Computed values

At the PBEsol level, InGaSb2 (space group P3m1) shows a B0 of 46 GPa.
According to HSE06, AlGa3N2P2 (space group P3m1) has a B0 of 118 GPa.
At the MACE-MPA-0 (machine-learned potential) level, MgY2Cu (space group P4/mmm) shows a B0 of 50 GPa.
At the HISS level, PbSi3CGe3 (space group Amm2) shows a B0 of 82 GPa.
At the MACE-MPA-0 (machine-learned potential) level, CoNi3Pd2 (space group P3m1) shows a B0 of 185 GPa.
At the PET-OMAD-S (machine-learned potential) level, Ga6SbAs5 (space group Cm) shows a B0 of 56 GPa.
According to HSE06, IrRhZnGa (space group F-43m) has a B0 of 225 GPa.
According to PET-OMat-S (machine-learned potential), Fe3Co4Ge2 (space group P-3m1) has a B0 of 170 GPa.